Crystal; Space group; Theory; Crystal density [g/cm^3]; Energy above the lowest-energy combination of other phases [meV/atom]; Cohesive energy (E_coh) [eV per atom]; Total DOS at the Fermi energy [per eV per atom]
ZrVIr6; P4/mmm; DFT (PBE); 18.03; 10; 7.56; 0.58